Simulation summary

Q: What does HSEsol give for Bi1 Lu1 O8 V2 (I-4, no. 82) (remark: doubtful: it includes the strain energy of another functional's geometry)?
A: The excess enthalpy over a mechanical mixture of I41/a BiVO<sub>4</sub> and I41/a LuVO<sub>4</sub> is 7.124 meV atom⁻¹.